[r²SCAN] orthorhombic In6AlGaAs8 [Amm2]: formation energy from the elements = -0.42 eV per atom
[HSE] monoclinic Cd2HfZrN4 [P2/m], on the lattice of Mg2HfZrN4: Debye temperature from elastic wave velocities = 527.8 K
[optPBE-vdW] Ir3PdNi4 [Pmm2]: average DOS within approximately ±0.2 eV of the Fermi level = 1.484 states/eV per atom
[BLYP] rhombohedral W2CoAl3 [R-3m]: average DOS within approximately ±0.2 eV of the Fermi level = 0.306 states/eV per atom
[rVV10] C18H4F4N4S4 [P-1] (remark: doubtful): electron effective mass = 2.25 mₑ
[r²SCAN] trigonal GaAl2As3 [P3m1], +3.6% biaxial strain in the (0001) plane: directionally averaged hole effective mass (harmonic mean) = 0.200 mₑ, mean in-plane stress σ∥ (positive = tensile) = 5.433 GPa
[optB88-vdW] triclinic C12H4I4Se2S4 [P-1] (remark: doubtful: it includes the strain energy of another functional's geometry): formation energy from the elements = 0.19 eV per atom
[HSE] monoclinic CaPdSi [P2_1/c]: formation energy from the elements = -0.86 eV per atom